orthorhombic Na$_6$ZnSe$_2$S$_2$ (Cmc2$_1$); r2SCAN+D3(BJ) (remark: doubtful: it includes the strain energy of another functional's geometry); Na$_6$ZnSe$_4$–Na$_6$ZnS$_4$ mixing energy (P63mc endmembers as reference): 1.099 meV per atom
trigonal Na$_{12}$Zn$_2$SeS$_7$ (P3m1); PBEsol; Na$_6$ZnSe$_4$–Na$_6$ZnS$_4$ mixing energy (P63mc endmembers as reference): 1.554 meV per atom